DFT results

β-Si3N4(0001) with NH2 and NH coverages of 6.0 and 6.0 nm⁻², loss peak (mostly the bend of NH bonded to two Si) in the infrared difference spectrum (after less before, reacting groups only, field normal to the surface, 20 cm-1 line width) of the step N-H* + SiMe3Cl → N-SiMe2Cl* + CH4, supercell cross-section 1.5 nm² by r2SCAN+rVV10 (remark: such values missed their lab check in r2SCAN+rVV10; the product may have lower forms) → harmonic normal-mode frequency 1213 1/cm
substitutional Mo on Si sites at the (114)[1-10] symmetric tilt grain boundary of C11b-MoSi2, energetically preferred site, antisite coverage of one per 0.81 nm² by r²SCAN → Mo antisite to nearest Si separation 2.29 Å, nearest-neighbour Mo-Mo distance of the antisite atom 2.64 Å, Bader partial charge of the Mo antisite defect atom -0.04 e, Hirshfeld magnetic moment of the Mo antisite 0.00 μ_B, volume of the Voronoi polyhedron around the Mo antisite atom 13.7 Å3
N at the Σ5 (310)[001] symmetric tilt grain boundary in bcc Mo, interstitial, 1.27 solute atoms per nm² by LAK + Landauer transport (remark: the same calculation in r2SCAN missed its lab check on pure metals' clean boundaries) → change in specific resistance relative to the clean grain boundary 0.14 fΩ m², area-specific resistance 0.843 fΩ m², average reflection probability R 49.9 %, areal Landauer conductance 0.5922 ×10¹⁵ S/m²
amorphous multicomponent oxide with In, Ga and Zn cations in a mole ratio of 4:2:3, O atom (neighbours Zn at 1.98 Å (which has 4 O), In at 2.06 Å (4 O), In at 2.18 Å (6 O), In at 2.20 Å (6 O); 3.22 Å from the defect) at an O vacancy (charge +1; the missing O was bonded to 3 In and 1 Zn; nearest metals Zn at 2.0 Å, In at 2.1 Å, In at 2.5 Å, In at 3.0 Å and Zn at 3.6 Å) by r²SCAN (remark: a learned potential made the glass; it may ionize in a larger cell; this form is never the stable one in HSE06) → local s spin magnetization inside the PAW sphere 0.004 electrons, α minus β p-electron population in the atom's PAW sphere 0.033 electrons